{"compound": "MgCd₂Sn₂Se₅(112̄0) surface", "space_group": "R3m", "system": "t_film = 6.1 Å", "method": "HSE06", "E_vac − E_VBM [eV]": 4.6}
{"compound": "Sr₂CN₂F₂", "space_group": "P3̄m1", "method": "SevenNet-l3i5+D3(BJ) (machine-learned potential)", "frequency of the lowest Γ-point optical mode (negative values denote imaginary frequencies) [1/cm]": 72.54}